Simulation summary

* ScVSi<sub>2</sub> (space group Pmn2<sub>1</sub>), neutral vanadium-on-Si antisite defect (next to 4 Sc, 2 Si and 3 V), supercell of 32 atoms: rev-vdW-DF2 (remark: doubtful) net spin magnetization integrated over the cell 0.003 μ_B, maximum spin magnetic moment on a single atom 0.002 μ_B